DFT results

Q: What does DFT-r2SCAN give for a neutral Ag vacancy in CsMgAgSe2 (C2/m) (30-atom cell, from the pure elements)?
A: The E_f is 1.37 eV.